DFT results

Task: estimate the DFT-r2SCAN result for Ca3ScNi8 [R3m].
Answer: resistivity–mean free path product along the worst axis 13.6 ×10⁻¹⁶ Ω m² and transport spin polarization 4 %

Task: estimate the DFT-r2SCAN result for ZrSe [Pnma].
Answer: resistivity–mean free path product along the worst axis 64.9 ×10⁻¹⁶ Ω m²

Task: estimate the DFT-r2SCAN result for HfIr2 [C2/m].
Answer: resistivity–mean free path product along the worst axis 19.7 ×10⁻¹⁶ Ω m²

Task: estimate the DFT-r2SCAN result for CrMnGaC [R3m].
Answer: resistivity–mean free path product along the worst axis 508 ×10⁻¹⁶ Ω m²

Q: What does r2SCAN+rVV10 give for La2MgCoSb [P4/mmm]?
A: The resistivity–mean free path product along the worst axis is 27.8 ×10⁻¹⁶ Ω m².

Q: What does DFT-r2SCAN give for SrRu2P2 [I4/mmm]?
A: The resistivity–mean free path product along the worst axis is 24.0 ×10⁻¹⁶ Ω m².

Q: What does DFT-r2SCAN give for Cr2CoNi6 [Fmmm]?
A: The resistivity–mean free path product along the worst axis is 12.5 ×10⁻¹⁶ Ω m² and the transport spin polarization is 38 %.

Q: What does DFT-r2SCAN give for MgRhGe [I4/mmm]?
A: The resistivity–mean free path product along the worst axis is 23.3 ×10⁻¹⁶ Ω m².

Task: estimate the DFT-r2SCAN result for Y3P2S [P-3m1].
Answer: resistivity–mean free path product along the worst axis 33.1 ×10⁻¹⁶ Ω m²

Q: What does DFT-r2SCAN give for TiNi4As2 [P42/mnm]?
A: The resistivity–mean free path product along the worst axis is 19.5 ×10⁻¹⁶ Ω m² and the transport spin polarization is 5 %.

Q: What does DFT-r2SCAN give for Mg2Pt6B [P4/mmm]?
A: The resistivity–mean free path product along the worst axis is 17.7 ×10⁻¹⁶ Ω m².

Q: What does DFT-r2SCAN give for Zr2GaC [R3m]?
A: The resistivity–mean free path product along the worst axis is 80.1 ×10⁻¹⁶ Ω m².

Q: What does DFT-r2SCAN give for PtCu4Zn3 [Pmma]?
A: The resistivity–mean free path product along the worst axis is 12.0 ×10⁻¹⁶ Ω m².

Task: estimate the r2SCAN+U result for MnRhO4 [I4_1md].
Answer: resistivity–mean free path product along the worst axis 115 ×10⁻¹⁶ Ω m² and transport spin polarization 100 %

Task: estimate the DFT-r2SCAN result for NbMo2 [I4/mmm].
Answer: resistivity–mean free path product along the worst axis 9.78 ×10⁻¹⁶ Ω m²

Q: What does r2SCAN+rVV10 give for Pt5RhSe12 [C2/m]?
A: The resistivity–mean free path product along the worst axis is 107 ×10⁻¹⁶ Ω m².

Task: estimate the DFT-r2SCAN result for Zr3RhIrIn3 [P-6].
Answer: resistivity–mean free path product along the worst axis 40.0 ×10⁻¹⁶ Ω m²

Task: estimate the DFT-r2SCAN result for Sc5Ag2 [Ibam].
Answer: resistivity–mean free path product along the worst axis 50.5 ×10⁻¹⁶ Ω m² and transport spin polarization 19 %

Task: estimate the DFT-r2SCAN result for Ni3AuZn2 [P4/mmm].
Answer: resistivity–mean free path product along the worst axis 11.6 ×10⁻¹⁶ Ω m²

Task: estimate the DFT-r2SCAN result for MnNi6Zn2 [Fmmm].
Answer: resistivity–mean free path product along the worst axis 10.5 ×10⁻¹⁶ Ω m² and transport spin polarization 57 %

Q: What does DFT-r2SCAN give for Co2Al2Ge [P-3m1]?
A: The resistivity–mean free path product along the worst axis is 16.8 ×10⁻¹⁶ Ω m².

Task: estimate the DFT-r2SCAN result for Mg14GaBi [P-6m2].
Answer: resistivity–mean free path product along the worst axis 18.8 ×10⁻¹⁶ Ω m²

Task: estimate the DFT-r2SCAN result for Sc7Ru3 [C2/m].
Answer: resistivity–mean free path product along the worst axis 28.1 ×10⁻¹⁶ Ω m²

Q: What does DFT-r2SCAN give for La2RhAg [R-3m]?
A: The resistivity–mean free path product along the worst axis is 36.0 ×10⁻¹⁶ Ω m².

Task: estimate the DFT-r2SCAN result for MnCuGa [P6_3/mmc].
Answer: resistivity–mean free path product along the worst axis 22.6 ×10⁻¹⁶ Ω m²

Task: estimate the DFT-r2SCAN result for Sc2ZrIr9 [P4/mmm].
Answer: resistivity–mean free path product along the worst axis 8.92 ×10⁻¹⁶ Ω m²

Q: What does DFT-r2SCAN give for La2MgAg3 [P-3m1]?
A: The resistivity–mean free path product along the worst axis is 25.7 ×10⁻¹⁶ Ω m².

Task: estimate the DFT-r2SCAN result for LaAu3Si [I4mm].
Answer: resistivity–mean free path product along the worst axis 14.4 ×10⁻¹⁶ Ω m²

Q: What does DFT-r2SCAN give for La3Mg11 [Immm]?
A: The resistivity–mean free path product along the worst axis is 38.0 ×10⁻¹⁶ Ω m² and the transport spin polarization is 21 %.

Task: estimate the DFT-r2SCAN result for Ba2MgIn3 [Fmmm].
Answer: resistivity–mean free path product along the worst axis 61.4 ×10⁻¹⁶ Ω m²

Q: What does DFT-r2SCAN give for Ca4Zr3TaN8 [R-3m]?
A: The resistivity–mean free path product along the worst axis is 28.8 ×10⁻¹⁶ Ω m².

Q: What does DFT-r2SCAN give for La4Ag3O4S4 [I-42m]?
A: The resistivity–mean free path product along the worst axis is 199 ×10⁻¹⁶ Ω m².